DFT results

compound; space group; system; theory; remark; result; experimental value
rhombohedral GaSiS; #166; -; r2SCAN+rVV10; -; "density-of-states mass of the electrons 0.21 mₑ; electron mass in the lightest direction 0.21 mₑ; electron mass in the heaviest direction 0.25 mₑ; electrons' distance to the next band at their edge 0.97 eV; density-of-states mass of the holes 1.17 mₑ; hole mass in the lightest direction 0.27 mₑ"; -
trigonal Hf6Zr2N; #164; -; PBEsol, fully quasi-harmonic; -; mean linear thermal expansion at 300 K in the full quasi-harmonic approximation by PBEsol 6.5 10⁻⁶/K; -
tetragonal BaMn2Bi2; #139; -; r2SCAN; -; mean electron effective mass 0.42 m_e; -
TaBC2; R-3m; -; r2SCAN; -; "density 7.64 g/cm³; energy above competing phases 621 meV/atom; cohesive energy 7.18 eV/atom; states at Fermi level 0.10 per eV per atom"; -
KReO4; I41/a; gap: HSE06, wavelength: 589, thickness: 500; r2SCAN; -; theoretical Kane energy of the transition across the least direct gap 0.00 eV; -
half-Heusler ZrNiBi; -; -; r2SCAN; -; volume 20 Å³/atom; -
tetragonal Ba3Ge4Te; #140; -; HSE06; -; theoretical least direct gap 0.99 eV; -
rhombohedral cesium hexafluorovanadate(V) (CsVF6); #148; -; HSE06; -; theoretical least direct gap 5.22 eV; -
Mg2Si; Fm-3m; -; PET-OMAD, Reuss's bound at 300 K (on a structure that the potential relaxed and DFT didn't); -; Reuss bulk modulus at 300 K by a learned potential 52 GPa; bulk modulus = 57 GPa
LiCu5Br6; P3m1; -; r2SCAN; -; mean electron effective mass 0.35 m_e; -
K2BeVF6; Fm-3m; -; r2SCAN+U; the magnetic order is undecided; net magnetic moment 0.3 μB/atom; -
ZrNb3; P4/nmm; -; anisotropic Eliashberg theory in PBEsol; -; superconducting temperature by anisotropic Eliashberg theory 18.1 K; Nb0.75Zr0.25 (alloy, Im-3m): superconducting temperature = 10.6 K (arc-melted, annealed)